Simulation summary

At the WC level, GaAl$_2$AsSb$_2$(010) in Cm (film thickness 8.5 Å) shows an electron affinity (EA) of 4.1 eV.

At the HSE06 level, GaAl$_2$N$_3$(100) in C2/m (film thickness 12.3 Å) shows an electron affinity (EA) of 2.0 eV.